| Crystal | Symmetry | Case | Theory | Result |
|---|---|---|---|---|
| TeSe3O | P1 | Se-site Bi (BiSe) (site 4 of 6), substituted fraction x = 1/18 | DFT (r2SCAN) | a 4.401 Å; lattice parameter b 6.280 Å; lattice constant c 10.22 Å; average of the 2 shortest interatomic distances from the doping site 2.995 Å; volumetric strain based on volume per atom -2.548 % |
| Fe5Ir(100) slab | Cmmm | slab thickness = 4.0 Å | DFT-PBEsol | density of states within about 0.2 eV of the Fermi energy 1.106 states/eV per atom; spin polarization ratio near the Fermi energy -17.82 %; largest on-site spin moment 2.824 μ_B |
| KTaO3 | Pm-3m | Al substituting for Ta, 1 in 8 | GAM | substitutional energy 5.3 eV |
| Sc2GaAlN4 | Pm | neutral Sc vacancy (VSc) (site 1 of 2), 32-atom supercell | HLE17 | total magnetic moment per cell 3.002 μ_B; largest on-site spin moment 0.654 μ_B |